Simulation summary

Ca3PSb (Pnma), at T = 300 K by r²SCAN+rVV10 => phonon thermal conductivity (κph) 1.3 W/mK, phonon thermal conductivity of the isotopically pure crystal 1.3 W/mK, lattice thermal conductivity κL for 100 nm grains 1.2 W/mK, phononic thermal diffusivity 1.0 mm²/s, volumetric heat capacity at constant volume 1.28 MJ/(m³ K), mode-heat-capacity-weighted average anharmonic linewidth as a percentage of frequency 3.1
Ag2Ba3S4 (C2/m), at T = 300 K by r²SCAN+rVV10 => lattice thermal conductivity (κl) along [100] 0.92 W/mK, b-axis lattice thermal conductivity 1.1 W/mK, c-axis lattice thermal conductivity 1.0 W/mK
SSe2Zn3 (Cc), at T = 600 K by r2SCAN meta-GGA => phonon thermal conductivity (κph) 6.5 W/mK, phonon thermal conductivity of the isotopically pure crystal 6.6 W/mK, lattice thermal conductivity κL for 100 nm grains 3.4 W/mK, phononic thermal diffusivity 3.4 mm²/s, volumetric heat capacity at constant volume 1.88 MJ/(m³ K), mode-heat-capacity-weighted average anharmonic linewidth as a percentage of frequency 3.2
As2Li4O7 (P-1), at T = 300 K by r2SCAN meta-GGA => phonon thermal conductivity (κph) 6.6 W/mK, phonon thermal conductivity of the isotopically pure crystal 6.6 W/mK, lattice thermal conductivity κL for 100 nm grains 4.1 W/mK, phononic thermal diffusivity 2.6 mm²/s, volumetric heat capacity at constant volume 2.50 MJ/(m³ K), mode-heat-capacity-weighted average anharmonic linewidth as a percentage of frequency 1.8
NdPS (Pnma), at T = 300 K by r2SCAN meta-GGA => lattice thermal conductivity (κl) along [100] 6.2 W/mK, b-axis lattice thermal conductivity 8.2 W/mK, c-axis lattice thermal conductivity 3.3 W/mK
M-NbNdO4, at T = 300 K by r2SCAN meta-GGA => phonon thermal conductivity (κph) 3.7 W/mK, phonon thermal conductivity of the isotopically pure crystal 3.7 W/mK, lattice thermal conductivity κL for 100 nm grains 3.0 W/mK, phononic thermal diffusivity 1.6 mm²/s, volumetric heat capacity at constant volume 2.38 MJ/(m³ K), mode-heat-capacity-weighted average anharmonic linewidth as a percentage of frequency 2.7
FeGe (C2/m), at T = 300 K by r2SCAN meta-GGA (remark: metallic, and in good metals electrons carry most of the heat; the lattice part leaves out scattering by electrons, so may be too high) => lattice thermal conductivity (κl) along [100] 3.1 W/mK, b-axis lattice thermal conductivity 5.0 W/mK, c-axis lattice thermal conductivity 5.6 W/mK
ordered In0.25Ga0.75Sb (P-43m), at T = 600 K by r²SCAN+rVV10 => phonon thermal conductivity (κph) 7.3 W/mK, phonon thermal conductivity of the isotopically pure crystal 7.3 W/mK, lattice thermal conductivity κL for 100 nm grains 3.8 W/mK, phononic thermal diffusivity 5.3 mm²/s, volumetric heat capacity at constant volume 1.37 MJ/(m³ K), mode-heat-capacity-weighted average anharmonic linewidth as a percentage of frequency 1.5
PSbSnZn (I2_12_12_1), at T = 300 K by r²SCAN+rVV10 => phonon thermal conductivity (κph) 13 W/mK, phonon thermal conductivity of the isotopically pure crystal 13 W/mK, lattice thermal conductivity κL for 100 nm grains 5.3 W/mK, phononic thermal diffusivity 8.7 mm²/s, volumetric heat capacity at constant volume 1.46 MJ/(m³ K), mode-heat-capacity-weighted average anharmonic linewidth as a percentage of frequency 0.69
3R-CuO2Y, at T = 300 K by r2SCAN meta-GGA => lattice thermal conductivity (κl) along [100] 18 W/mK, b-axis lattice thermal conductivity 18 W/mK, c-axis lattice thermal conductivity 25 W/mK
BaIn2Nd2O7 (P4_2/mnm), at T = 300 K by r2SCAN meta-GGA => phonon thermal conductivity (κph) 2.9 W/mK, phonon thermal conductivity of the isotopically pure crystal 2.9 W/mK, lattice thermal conductivity κL for 100 nm grains 2.1 W/mK, phononic thermal diffusivity 1.2 mm²/s, volumetric heat capacity at constant volume 2.34 MJ/(m³ K), mode-heat-capacity-weighted average anharmonic linewidth as a percentage of frequency 3.6
Rb2ScSi4O10F (I4/m), at 600 K by r2SCAN meta-GGA => lattice thermal conductivity (κl) along [100] 1.3 W/mK, b-axis lattice thermal conductivity 1.3 W/mK, c-axis lattice thermal conductivity 1.5 W/mK
O7SrV2Zn (P2_1/c), at T = 300 K by r2SCAN meta-GGA => phonon thermal conductivity (κph) 2.1 W/mK, phonon thermal conductivity of the isotopically pure crystal 2.1 W/mK, lattice thermal conductivity κL for 100 nm grains 1.7 W/mK, phononic thermal diffusivity 0.89 mm²/s, volumetric heat capacity at constant volume 2.32 MJ/(m³ K), mode-heat-capacity-weighted average anharmonic linewidth as a percentage of frequency 3.6
clinopyroxene ZnSiO3 (C2/c), at 300 K by r2SCAN meta-GGA => lattice thermal conductivity (κl) along [100] 2.2 W/mK, b-axis lattice thermal conductivity 2.1 W/mK, c-axis lattice thermal conductivity 4.9 W/mK
Ba3Zr2TiO9 (P-3m1), at 300 K by r2SCAN meta-GGA => phonon thermal conductivity (κph) 5.4 W/mK, phonon thermal conductivity of the isotopically pure crystal 5.4 W/mK, lattice thermal conductivity κL for 100 nm grains 4.4 W/mK, phononic thermal diffusivity 2.2 mm²/s, volumetric heat capacity at constant volume 2.44 MJ/(m³ K), mode-heat-capacity-weighted average anharmonic linewidth as a percentage of frequency 3.0
Ca3N3V (Cmcm), at T = 600 K by r2SCAN meta-GGA => phonon thermal conductivity (κph) 4.1 W/mK, phonon thermal conductivity of the isotopically pure crystal 4.1 W/mK, lattice thermal conductivity κL for 100 nm grains 3.0 W/mK, phononic thermal diffusivity 1.6 mm²/s, volumetric heat capacity at constant volume 2.46 MJ/(m³ K), mode-heat-capacity-weighted average anharmonic linewidth as a percentage of frequency 3.5